Calculated properties

| formula | space group | case | theory | surface energy [J/m²] |
|---|---|---|---|---|
| monoclinic Ca3V2O8 (calcium vanadium oxide) | C2/m | (3 1 -1) surface plane | r2SCAN | 0.74 |